First-principles data

With PET-MAD-S 1.6 (machine-learned potential), we obtain for HfZrCN (P3m1) (2 + 2 superlattice) a modulus of rigidity (Hill average) of 137.8 GPa, a VRH-averaged elastic modulus E of 339.5 GPa and a highest phonon frequency at q = 0 for the cell used in the calculation of 692.5 cm-1.